At the LDA level, CaCoNiSn₂ (#119) shows a wavenumber of the lowest-lying optical phonon at the Brillouin zone centre (negative if imaginary) of 56.46 1/cm.

According to HSE, Pb7Si2C3 (P3m1) has an electronic density of states near the Fermi level (within about 0.4 eV) of 0.318 states/eV per atom.

At the LDA level, AlB2-type tungsten diboride shows an electronic density of states near the Fermi level (within about 0.4 eV) of 0.440 states/eV per atom.

According to PET-MAD-S 1.6+D3(BJ) (machine-learned potential), C20H14N2S6 (P21/c) (at 4.5 GPa) (remark: without LO-TO splitting) has an ω_max(Γ) of 3216 1/cm.

At the GW (G₀W₀@PBEsol) level, strontium tin oxide (#74) ([010] axis strained uniaxially by +3.6%) shows a theoretical VBM–CBM gap of 3.17 eV. As measured, unstrained SrSnO3 (Pnma) has a band gap of 3.93 eV.

According to r²SCAN, Pd3AuSn2Sb6 (R-3) has an electronic density of states near the Fermi level (within about 0.4 eV) of 0.433 states/eV per atom.

According to HSE, Hf₂MoSnTe₆S₂ (#10) has a magnetic moment of 0.22 μB/atom.

At the MACE-MPA-0 (machine-learned potential) level, Cs2LaRuO6 (Fm-3m) (remark: without LO-TO splitting) shows an ω_max(Γ) of 666 1/cm.

According to r²SCAN, BaLaRu2O6 (P4/mmm) has an electronic density of states near the Fermi level (within about 0.2 eV) of 0.391 states/eV per atom, an electron spin polarization in an energy window around EF of -86.57 % and a maximum spin magnetic moment on a single atom of 1.130 Bohr magnetons.

At the BEEF-vdW level, Ca₃Cd₂AsP₃ (#8) shows a mean atomic volume of 23.6 Å^3/atom.

At the MACE-MPA-0 (machine-learned potential) level, ScNbCoZn (#99) shows a wavenumber of the lowest-lying optical phonon at the Brillouin zone centre (negative if imaginary) of 86.59 1/cm.

According to GGA-PBEsol, ordered Ga₀.₂Al₀.₈As₀.₂Sb₀.₈ (#44) has a formation energy per atom of -0.15 eV per atom.

At the HSEsol+SOC level, ordered Mo₁.₅W₁.₅Si (#155) (ε_biax = +2% in the (0001) plane, all other strains zero) shows a theoretical VBM–CBM gap of 0.00 eV.

According to PET-MAD-S 1.6 (machine-learned potential), Ba4SiI4 (C2/m) has a mean atomic volume of 48.4 Å^3/atom.

According to RS-DDH, C₆H₁₀Cl₄N₄Ni (#2) has a theoretical minimum direct energy gap of 5.441 eV.

According to r2SCAN+D3(BJ), Hf3Ti2Se9Te (P3m1) (-3% uniaxial strain along [11-20]) has an E_strained − E_unstrained of 8.357 meV per atom and a uniaxial normal stress (compression negative) of -3.576 GPa.

At the SevenNet-l3i5 (machine-learned potential) level, TaNbPt (#69) (remark: doubtful: it relaxed to a cell whose proportions differ from the given one's by over 8%; without LO-TO splitting) shows an ω_max(Γ) of 234 1/cm.

At the r²SCAN level, Ir₃Se₂Te₄ (#12) ([100] axis strained uniaxially by -1.5%) shows an electronic density of states near the Fermi level (within about 0.2 eV) of 0.176 states/eV per atom, an E_strained − E_unstrained of 2.885 meV per atom and a uniaxial normal stress (compression negative) of -2.691 GPa.

According to GGA-PBEsol, LaNa3S3 (R-3) has a harmonic average of the effective mass of holes over crystal directions of 1.117 m_e and a median of the energy distribution of optical transitions of 5.564 eV.

At the GGA-PBEsol level, TiBi₂RuO₆ (#146) shows a Debye temperature ΘD from the average sound velocity of 381.7 K.

At the TM level, ScAuHg (#123) shows an electronic density of states near the Fermi level (within about 0.2 eV) of 0.487 states/eV per atom.

According to r²SCAN, SrBi2SnO6 (R3) (-2.4% biaxial strain in the (10-10) plane) has an E_strained − E_unstrained of -2.975 meV per atom and a direction-averaged in-plane stress σip (positive for tension) of -0.744 GPa.

At the GGA-PBEsol level, barium vanadium trisulfide (#221) (pressure: 4 GPa) shows an electronic density of states near the Fermi level (within about 0.2 eV) of 0.518 states/eV per atom and an electron spin polarization in an energy window around EF of 16.68 %.

According to GGA-PBEsol, Hf₂Zr₂O (#123) has a mean atomic volume of 17.9 Å^3/atom.

According to MACE-MPA-0 (machine-learned potential), FeCu₂ (#11) (+3% shear, axes [100] and [010]) (remark: not the ground state) has an E_strained − E_unstrained of 3.007 meV per atom and a τ_shear of 2.667 GPa.

According to optB88-vdW, fcc molybdenum has an electronic density of states near the Fermi level (within about 0.2 eV) of 1.275 states/eV per atom and a mean magnitude of the group velocity on the Fermi surface of 5.599 10⁵ m/s.

According to OFR2, Rh₆Pt (#12) (remark: doubtful: it includes the strain energy of another functional's geometry) has a formation energy per atom of -0.01 eV per atom.

According to r²SCAN, HfZr7 (Immm) (+2.4% biaxial strain in the (100) plane) has a theoretical VBM–CBM gap of 0.00 eV.

At the r²SCAN level, Hf4TiAl3 (Fmmm) shows a ρ_calc of 9.275 g cm⁻³, an average nearest-neighbor distance of 2.925 Å, an a-axis lattice constant of 6.156 Å, a b lattice parameter of 7.929 Å, a c-axis length of 12.36 Å and an average nearest-neighbor distance at the 12-coordinate Hf site of 2.993 Å.

According to SevenNet-0 (machine-learned potential), IrCo₈ (#139) has a polycrystalline shear modulus in the Voigt-Reuss-Hill approximation of 60.00 GPa, an E_VRH of 163.8 GPa, a C11 of 305.1 GPa, a C12 of 132.6 GPa, a C13 of 176.9 GPa and a C33 of 238.2 GPa.

At the AM05 level, YAu3Si2 (P6/mmm) shows a mean atomic volume of 18.2 Å^3/atom.

According to PBEsol+U, EuPt₄Ag (#216) (remark: not the ground state; doubtful) has an electronic density of states near the Fermi level (within about 0.2 eV) of 0.639 states/eV per atom.